Calculated properties

CoPS(010) [P21/c] (film 8.0 angstroms in thickness) was studied in r2SCAN+rVV10, where its surface energy equals 1.81 J/m^2.
BiAu3Mg2(101) [P4/mmm] (film 6.3 angstroms in thickness) was studied in DFT-HSE06, where its computed bandgap equals 0.00 eV.
Within DFT (LDA), the point defect Te_I (site 1 of 2) in GaNa2I3 [C2/m] (site fraction 1/15) is found to have a net spin magnetization integrated over the cell of 1 μB and a maximum local spin moment of 0.126 μB.
Within DFT-r2SCAN, S substituting for O in CrSnO2 [R-3m] (1 in 14) is found to have a density of states within about 0.4 eV of the Fermi energy of 0.122 states/eV per atom, a spin polarisation of the electronic states near the Fermi level of 2.56 %, a net spin magnetization integrated over the cell of 20.7 μB and a maximum local spin moment of 2.623 μB.
Within PET-OMat-S (machine-learned potential), a neutral Ag vacancy in Mg2AuAg [P4/mmm] (32-atom cell, from the pure elements) is found to have a defect formation enthalpy ΔHf of 0.62 eV.
MnRbFrF6(110) [F-43m] (film 12.5 angstroms in thickness) was studied in HISS, where its maximum local spin moment equals 2.682 μB.
SnCr3 [Pm-3n] was studied in DFT (LDA), where its density of states within about 0.4 eV of the Fermi energy equals 0.977 states/eV per atom.
Within r2SCAN+SOC, the point defect Cd_Sn in SnPd5Ge [P4/mmm] (site fraction 1/4) is found to have a density of states within about 0.4 eV of the Fermi energy of 0.240 states/eV per atom.